DFT results

a mean-field microkinetic model on r²SCAN+rVV10//rev-vdW-DF2 (worse than guessing on published processes) gives thermally activated atomic layer deposition of Ni₂Si via a Ni(CH₂CHCH₂)₂–SiH₄ pulse sequence on (100)-oriented, nickel-terminated δ-Ni₂Si (unit cell with b < a < c) (doses: 10 Pa for 2 s then 100 Pa for 10 s, with 5 s purges) (remark: this model missed its lab check; growth from the precursor alone may be false; the precursor already loosens a ligand as it lands; the model has no sink for the precursor's carbon, so any that stays limits growth; saturation is unsure, as dense layers rebuild the surface; self-limited growth, off the film's composition, with solid SiC favoured) a net number of Ni atoms deposited per unit area per cycle at 100 °C of 2.3 atoms/nm² and a net number of Si atoms deposited per unit area per cycle at 100 °C of 4.7 atoms/nm².

a mean-field microkinetic model on optB88-vdW//rev-vdW-DF2 (worse than guessing on published processes) predicts that thermal ALD of NiSi2 on Si-terminated NiSi2(111) from Ni(CH2CHCH2)Cp, then SiCl4, then H2 (doses: 10 Pa for 2 s then 100 Pa for 10 s then 100 Pa for 10 s, with 5 s purges) (remark: this model missed its lab check; growth from the precursor alone may be false; the model has no sink for the precursor's carbon, so any that stays limits growth; saturation is unsure, as dense layers rebuild the surface; no growth of NiSi2, with solid C favoured; that may be false, as this functional puts deposition too far uphill; not yet steady) has a net number of Ni atoms deposited per unit area per cycle at 200 °C of 0.021 atoms/nm², a net number of Si atoms deposited per unit area per cycle at 200 °C of 0.0096 atoms/nm², a net number of Ni atoms deposited per unit area per cycle at 300 °C of 0.071 atoms/nm² and a net number of Si atoms deposited per unit area per cycle at 300 °C of 0.024 atoms/nm².

a mean-field microkinetic model on rev-vdW-DF2 (worse than guessing on published processes) predicts that thermal ALD of NiSi on Ni/Si-terminated NiSi(111) from Ni(CH2CHCH2)Cp, then Si3H8 (doses: 10 Pa for 2 s then 100 Pa for 10 s, with 5 s purges) (remark: this model missed its lab check; the model has no sink for the precursor's carbon, so any that stays limits growth; no growth of NiSi, with solid C favoured; that may be false, as this functional puts deposition too far uphill) has a net number of Ni atoms deposited per unit area per cycle at 400 °C of 0.00 atoms/nm² and a net number of Si atoms deposited per unit area per cycle at 400 °C of 0.00 atoms/nm².